DFT results

Mo2 Ta5, thin (0001)-oriented layer, roughly 13 Å in thickness, a {111} face of the cubic parent, outermost tantalum substituted with niobium by DFT-HSE06 => calculated band gap 0.0 eV